* Rh(100) with adsorbed cyclo-C(CH)CHCHCHCH: rev-vdW-DF2 total net Bader charge summed over the adsorbate atoms -0.38 e, work function change upon adsorption at one adsorbate per 1.16 nm² -0.72 eV, ω_max of the adsorbate (harmonic) 3054 cm⁻¹
* amorphous Ga-Zn-O with Ga:Zn = 1:2, Zn atom (bonded to 3 O; to 4 O without the defect; 2.37 Å from the defect) at an O vacancy (charge +2; the missing O was bonded to 1 Ga and 3 Zn; nearest metals Ga at 2.1 Å, Zn at 2.4 Å, Zn at 2.4 Å, Zn at 2.6 Å and Zn at 3.3 Å): r2SCAN meta-GGA (remark: such values missed their lab check; a learned potential made the glass; includes a lasting rearrangement of the glass) zinc-67 quadrupolar coupling C_Q 59.7 MHz, electric-field-gradient (EFG) asymmetry η 0.47
* (110) facet of MgF₂, ligand transfer F* + AlCl3 → Cl* + AlFCl2, which hands Cl to a top Mg atom (originally bonded to 5 F), 1.58 nm² cell: HSE06-D3(BJ)//r²SCAN+rVV10 (remark: not checked against measurements; the ligand ends on another atom) ΔEr from isolated reactants to desorbed products 0.07 eV
* TS of the protolysis PtF₆(g) + CH₃OH(g) → Pt(CH₃O)F₅(g) + HF(g), triplet path, step 1 of 2: ωB97X-D3(BJ) distance between the H and F atoms that become bonded in the reaction 0.95 Å, Mayer bond order (MBO) of the H–F bond created during the reaction 0.89
* dried amorphous SiO2, with strained, exposed Si and 1.4 free OH per nm², O atom (bonded to O) of intact adsorbed O3, coverage 0.69 per nm²: r²SCAN+rVV10 (remark: one small patch, and a learned potential made the glass; the surface is metastable, as it has a lower form) bonded O–O distance 1.23 Å, vertical offset Δz from the highest non-H atom of the pre-adsorption surface 1.2 Å
* hydroxylated α-Al₂O₃(0001) surface with 15.3 bridging OH groups per nm², Ru atom (in a molecule with no bond to the surface; bonded to 7 C) of intact adsorbed tricarbonyl(2,3-dimethylbutadiene)ruthenium, coverage 0.73 per nm²: PBEsol ΔSCF on r²SCAN+rVV10 geometries (remark: its lab check passed, but had no case like this; its calibration, in a metal, may not carry over; less sure for a transition metal in a compound) BE(Ru 3d5/2) relative to E_vac of the surface prior to adsorption (single-line experimental calibration) 285.92 eV
* wurtzite ZnO [P6₃mc], C-on-O substitution, net spin 0 μB at charge +6 and 1 μB at charge +5, in a metastable form at charge +6: HISS (remark: one charge is never the lowest (negative U); an unsure charge correction; this method missed its lab check) transition level ε(5+/6+) measured from the VBM 1.43 eV, transition level ε(5+/6+) measured down from the CBM 2.03 eV
* CH₃CHI on Mo(110) with 5.3 preadsorbed Br atoms per nm², 1.12 nm² cell: optB88-vdW//rev-vdW-DF2 (remark: the same calculation in rev-vdW-DF2 missed its lab check on clean surfaces; an adsorbed state may be short-lived) ΔE_form with CH₄, HI and H₂ gases as the energy reference 2.97 eV
* the reaction Al(hfac)(CH3)2* → Al(CH3)2* + hfac* on Al/Cu-terminated η2-CuAl(001) (axes b < c < a), hfac: hexafluoroacetylacetonate: harmonic transition-state theory on r²SCAN+rVV10//rev-vdW-DF2 (remark: the same calculation in rev-vdW-DF2 missed its lab check on barriers; the path may rise further; a lower path, on which other bonds change too, may exist; only an estimate, as no saddle converged) log10(kf/s⁻¹) at 200 °C 1.8, log10(kf/s⁻¹) at 300 °C 3.9, log10(kf/s⁻¹) at 400 °C 5.4, log10 of the reverse reaction rate per site in s⁻¹ at unit coverages and 300 °C 11.2, log10 of the reactive uptake coefficient per gas-surface collision at T = 300 °C 0.0
* cleavage of the Ga–O bond by HCl in water for the GaCl₂(H₂O)-OGa(OH)₂(H₂O) cluster model of Ga₂O₃, 3 further explicit waters, etchant at 1 mol/L, its parts already together, a path on which the metal first binds the new group: r²SCAN-D4/SMD//B3LYP-D4 (remark: this method missed its lab check; includes the metal's uptake of water; the metal may hold too few waters; forms with a further bridge, which can be much lower, were left out) free energy of the pre-reaction complex with respect to the isolated reactants at 25 °C -37.4 kJ/mol, Gibbs free energy of the first transition state (Ga-Cl bond formation) relative to the separated reactants at 25 °C -5.3 kJ/mol, ΔG(INT) relative to isolated reactants (bond unbroken, new metal-bound group other than H₂O, T = 25 °C) -34.5 kJ/mol, Gibbs free energy of TS2 (Ga–O bond cleavage) relative to the separated reactants at 25 °C -2.3 kJ/mol, product-complex free energy at 25 °C, referenced to the free reactants -24.0 kJ/mol
* AlAs (F-43m) with Cd on 3.12% of the Al sites (6.8×10²⁰ cm⁻³), periodic array of neutral dopants, at the undoped r2SCAN lattice, no spin-orbit coupling: HSE06 on r²SCAN geometries (remark: not checked against measurements; the mass is rough, as the band is strongly mixed) doped-to-undoped band velocity ratio at the Fermi surface, corrected for supercell band folding 0.98
* bare GaN(101̄0) surface, band of the C-H stretch of CH3 bonded to N (one mode per cell) at the reacting site after the step Hf(NMe2)4 → Hf(NMe2)3* + NMe2*, 1.0 nm² cell: rev-vdW-DF2 (remark: the product may have lower forms) harmonic frequency ω 3011 cm⁻¹
* Sc in place of one Si atom 4.5 Å below the Mo/Si-terminated tetragonal MoSi2(110) surface: RPBE on rescaled rev-vdW-DF2 geometries (remark: the same calculation in rev-vdW-DF2 missed its lab check on pure metals) Sc_Si defect formation energy with chemical potentials from solid Sc and solid Si 1.25 eV
* 4H-SiC [P63mc], Rh on Si's site, 4H polytype, charge -1, spin 1, on the hexagonal site of Si, about Cs symmetry, nucleus: C with 4 Si at 1.88 to 1.90 Å, 4.76 Å from the atom with the most spin: PBEsol on HSE06 geometries (remark: the ground state is unsure) ¹³C Fermi contact term a 9.68 MHz, dipolar ¹³C hyperfine coupling constant T (A∥ = a_iso + 2T) 1.11 MHz, ∫(ρ↑ − ρ↓) dV over the atom's Voronoi cell 0.024 electrons
* alpha-Ge, complex of the O interstitial and the vacancy, net spin 1 μB at charge -1 and 0 μB at charge -2: HISS mass-weighted atomic displacement between the relaxed -1 and -2 charge states 2.59 amu^½ Å, maximum atomic displacement between charge states -1 and -2 0.13 Å
* aqueous-phase deprotonation step [Ag(C₅H₇O₂)(H₂O)] → [Ag(C₅H₇O₂)(OH)]⁻ + H⁺, ligand, in any protonation state: acetylacetonate: ωB97M-V/C-PCM//B3LYP-D4 with no outer waters and a literature proton hydration energy (remark: the same calculation in ωB97M-V/SMD missed its lab check) negative base-10 logarithm of the acid dissociation constant at 25 °C 11.4
* the reaction SiCl3OC(CH3)(CHC(CH3)(O))* → acac* + SiCl3* on Co/Si-terminated CoSi2(110), acac: acetylacetonate: harmonic transition-state theory on optB88-vdW//rev-vdW-DF2 (remark: the same calculation in rev-vdW-DF2 missed its lab check on barriers; only an estimate, as no saddle converged) log10 of the reverse reaction rate per site in s⁻¹ at unit coverages and 300 °C 2.2, log10 of the reactive uptake coefficient per gas-surface collision at T = 300 °C 0.0
* antipolar orthorhombic (Pbca) ZrO₂ doped with 6.25 cat.% Ga, charge-compensated by oxygen vacancies on 1.56% of the O sites, clamped to the polar phase's (001) plane at +3% biaxial strain, in its own lowest orientation, one quasi-random Zr30Ga2O63 cell: DFT (PBEsol) (remark: not checked against measurements) minimum pseudocubic lattice parameter 4.889 Å, length of the middle pseudocubic axis 5.192 Å, longest pseudocubic lattice constant 5.405 Å
* Re_i in amorphous W₅₀Si₂₀N₃₀, relaxed from the largest voids, mean over sites: PBEsol on r²SCAN geometries (remark: the same calculation in r2SCAN missed its lab check; a learned potential made the glass; an estimate, as the glass settled further at some sites; a lower path may be missing; single hops understate the barrier to diffusion) solution energy at the easiest hop's saddle against bulk Re 2.29 eV
* first intermediate in the aqueous oxidation of the Ge-Si bond of Ge(OH)2F-SiH3 (a cluster model of SiGe) by peracetic acid, 3 further explicit waters, etchant at 1 mol/L, multistep oxidation; at this point: adduct: ωB97M-V/SMD//B3LYP-D4 Wiberg bond index of the Ge–Si bond to the leaving group 0.90, IAO net charge q(Ge) of the central atom 1.33 e, leaving Si atom charge (IAO) 0.42 e
* ordered Hf₀.₅Zr₀.₅O₂ [Pc], complex of a Ta-on-Hf substitution and a Sr-on-Hf substitution, polar orthorhombic phase, Hf and Zr in alternate (001) planes, charge 0, spin 1/2, about C1 symmetry, nucleus: Zr with 7 O at 2.03 to 2.29 Å, 4.01 Å from the atom with the most spin: HSE06 hybrid DFT (remark: this charge is never the stable one) CQ(⁹¹Zr) 23.1 MHz, EFG asymmetry (Vxx − Vyy)/Vzz 0.48, ∫(ρ↑ − ρ↓) dV over the atom's Voronoi cell 0.009 electrons, net s-electron spin within the atom's projector augmented-wave sphere 0.002 electrons, integrated p spin density inside the atomic PAW sphere 0.003 electrons, d contribution to the site's PAW-sphere spin magnetisation 0.003 electrons
* In-Ga-Zn oxide (amorphous, 10:1:1 metal atomic ratio), In atom (bonded to 5 O; to 6 O without the defect; 2.77 Å from the defect) at an O vacancy (charge +2; the missing O was bonded to 3 In and 1 Ga; nearest metals Ga at 2.2 Å, In at 2.3 Å, In at 2.8 Å and Ga at 3.9 Å): LAK on r²SCAN geometries (remark: such values missed their lab check, which had only other elements; a learned potential made the glass; includes a lasting rearrangement of the glass) quadrupole coupling constant C_Q of ¹¹⁵In -269 MHz
* adsorbed CH₃I on Al-terminated NiAl(100): r²SCAN+rVV10//rev-vdW-DF2 (remark: the same calculation in rev-vdW-DF2 missed its lab check on binding energies) adsorption Gibbs free energy ΔG_ads(T, p) at T = 200 °C and p = 10 Pa, harmonic approximation 0.34 eV, adsorption Gibbs free energy ΔG_ads(T, p) at T = 300 °C and p = 10 Pa, harmonic approximation 0.55 eV, adsorption Gibbs free energy ΔG_ads(T, p) at T = 400 °C and p = 10 Pa, harmonic approximation 0.76 eV
* amorphous In-Zn oxide (In:Zn = 1:5), O atom (of a hydroxyl; neighbours Zn at 2.04 Å (which has 4 O), Zn at 2.06 Å (4 O), In at 2.47 Å (6 O); H at 0.989 Å; 0.99 Å from the defect) at interstitial H (charge +1; as a hydroxyl; nearest metals Zn at 2.4 Å, Zn at 2.4 Å, Zn at 2.5 Å, In at 2.7 Å and Zn at 2.7 Å): r²SCAN ΔSCF (remark: a learned potential made the glass; without the cell's charged background, about 0.2 eV higher per unit of positive charge) O 1s core-level binding energy shift relative to the O average in the defect-free film 1.15 eV
* product complex of the gas-phase abstraction MoH2Cp2 + F → MoHCp2 + HF, doublet: PW6B95-D3(BJ)//ωB97X-D3(BJ) (remark: not checked against measurements) ΔH_298 with respect to the isolated reactants -317.2 kJ/mol
* amorphous HfO2 on monolayer WSe2, O atom (bonded to 3 Hf at 2.03 to 2.18 Å; 2.7 Å from the defect's centre; 6.3 Å into the amorphous HfO2 from the other interface) at interstitial H (charge -1; 6.6 Å into the amorphous HfO2 from the interface) in a stack: r²SCAN ΔSCF on HSE06+D3(BJ) geometries (remark: atoms' shifts narrowly missed their lab check; one small model of the interface; includes a wider rearrangement of the stack) defect-induced shift in the O 1s binding energy of the same atom -0.10 eV
* Cu(111) (clean surface), C atom (bonded to 3 H and O; one of 2 alike) of intact adsorbed SiMe2(OMe)2, coverage 1.14 per nm²: r²SCAN ΔSCF on r²SCAN+rVV10 geometries (remark: not checked against measurements) initial-state part of the C 1s shift (relative to C bonded to 3 H and O in gaseous SiMe2(OMe)2, after adding the adsorbate-free surface's work function) 1.65 eV
* hexagonal Ta₅N₆ [P6₃/mcm], Scᵢ migration: optB86b-vdW on r²SCAN geometries (remark: not checked against measurements; a lower path may be missing; may be a little too low, as the path may rely on the cell's periodic images) barrier to migration parallel to the (001) plane 4.64 eV, upper limit on the migration energy for diffusion in all three dimensions 6.97 eV, dissolution energy of Sc at the rate-limiting saddle point (reference: bulk scandium) 3.00 eV
* InGaAs2, recoiling Ga atom, CuAu-ordered zinc blende structure, bonded to 4 As, 144-atom cell at 0 K, kicked about 3° off [111], 5° from pointing at a bonded neighbour, on a line that passes 0.2 Å from the As atom 2.5 Å ahead, one trajectory after a recoil of 13.1 eV: r²SCAN molecular dynamics PE at 654.39 fs, referenced to the perfect lattice 7.80 eV, PE at 976.89 fs, referenced to the perfect lattice 5.88 eV
* VSi2 [P6222], N trapped at a vacancy of V, N next to 4 Si: RPBE on rescaled r²SCAN geometries (remark: not checked against measurements) binding energy of interstitial nitrogen to the vacancy excluding ZPE (positive for attraction) 0.72 eV, zero-point-corrected vacancy binding energy E_bind of interstitial N (ZPE from r2SCAN, positive when binding is favorable) 0.76 eV
* amorphous In-Ga oxide (In:Ga = 1:5), O vacancy with one H 3.9 Å away (charge 0; as H on metal; the missing O was bonded to 1 In and 2 Ga; the metals nearest to the vacant site are Ga at 1.8 Å, In at 1.8 Å, Ga at 2.3 Å, In at 3.3 Å and Ga at 3.5 Å): HSE06 on r²SCAN geometries (remark: not checked against measurements; a learned potential made the glass; this form is never the stable one in HSE06) standard deviation of the full EPR spectrum due to In, Ga and H hyperfine splittings 293.1 mT, RMS field spread σB of the whole In, Ga and H EPR hyperfine pattern about its center of gravity (largest single-nucleus contribution excluded) 17.4 mT, participation ratio (PR) of the spin density as a fraction of a roughly 180-atom cell 0.042
* In-Ga-Zn oxide (amorphous, 1:3:2 metal atomic ratio), O vacancy holding one H (charge 0; with one electron trapped on metals): r2SCAN meta-GGA (remark: not checked against measurements; a learned potential made the glass; such forms are almost never the stable ones; some sites may ionize in a larger cell; some sites have a separate and much higher structure than the next lower charge's) total In, Ga and H hyperfine broadening of the ESR signal (1σ), average of 23 sites 172.1 mT, rms width of the whole ESR spectrum from In, Ga and H hyperfine splittings (smallest of 23 sites) 26.5 mT, standard deviation σ of the entire electron paramagnetic resonance spectrum due to indium, gallium and hydrogen hyperfine splittings, largest of 23 sites 661.0 mT, 1σ scatter over 23 sites in the square root of the second central moment of the full ESR spectrum from In, Ga and H hyperfine splittings 159.7 mT